A-site-ordered perovskite BaLaCo$_{2}$O$_{6}$ (space group P4/mmm) by r²SCAN+U → partial DOS of Ba 5d states at E$_{F}$ per eV and Ba atom 0.002, partial DOS of La 5d states at E$_{F}$ per eV and La atom 0.004, partial DOS of La 4f states at E$_{F}$ per eV and La atom 0.003, partial DOS of Co 3d states at E$_{F}$ per eV and Co atom 0.18, partial DOS of O 2p states at E$_{F}$ per eV and O atom 0.19